Simulation summary

## rhombohedral HgCa2I4 in R-3m
DFT-r2SCAN results
remark: doubtful
harmonic average of the effective mass of holes over crystal directions: 4.968 m_e

## Ba2BiI in R-3m
GLLB-SC results
harmonic average of the effective mass of holes over crystal directions: 0.646 m_e

## Ca3SeTe2 in Immm
rev-vdW-DF2 results
harmonic average of the effective mass of holes over crystal directions: 0.313 m_e
Hill-averaged shear modulus GH: 30.10 GPa
Hill Young's modulus EH: 73.45 GPa
VRH Poisson's ratio: 0.220
aggregate compressional wave velocity VP: 4.477 km s⁻¹

## monoclinic Bi2Sn2S5 in Cm
N12 results
remark: doubtful
harmonic average of the effective mass of holes over crystal directions: 0.337 m_e

## monoclinic Zn2CdMgTeSe3 in Cm
MGGAC results
harmonic average of the effective mass of holes over crystal directions: 0.440 m_e

## Hg4Br5ClI2 in Fmm2
r²SCAN+D3(BJ) results
remark: doubtful
harmonic average of the effective mass of holes over crystal directions: 0.785 m_e

## LiInS2 in R-3m
DFT-r2SCAN results
remark: doubtful
harmonic average of the effective mass of holes over crystal directions: 0.723 m_e

## trigonal SnGe2SeTe2 in P3m1
rVV10 results
harmonic average of the effective mass of holes over crystal directions: 0.243 m_e
Hill-averaged shear modulus GH: 20.43 GPa
Hill Young's modulus EH: 51.00 GPa
elastic modulus C11: 78.62 GPa
elastic modulus C12: 20.93 GPa